At the rev-vdW-DF2 level, orthorhombic AsBaF (Cmcm, No. 63) ((001) biaxial strain, ε = -2%) (remark: doubtful) shows a DOS within ~0.2 eV of EF of 0.168 states/eV per atom.